{"compound": "Ta5C4N", "space_group": "R-3m", "method": "DFT (r2SCAN)", "average DOS within approximately ±0.2 eV of the Fermi level [states/eV per atom]": 0.294, "shear modulus (VRH average) [GPa]": 207.2, "VRH Young's modulus [GPa]": 515.1, "single-crystal elastic constant C11 [GPa]": 614.9, "single-crystal elastic constant C12 [GPa]": 172.7, "single-crystal elastic constant C13 [GPa]": 219.8}
{"compound": "MnPt2Ni3 intermetallic", "space_group": "Pmmm", "system": "pressure: 4 GPa", "method": "DFT (PBEsol)", "volume [Å³ per atom]": 12}